Ba2AcLaO4I2 (#6), Amm2 chemical order, 76% hetero-pairs by MACE-MPA-0 (machine-learned potential) => ΔE relative to the Amm2 ordered structure (53% unlike pairs) 7.399 meV per atom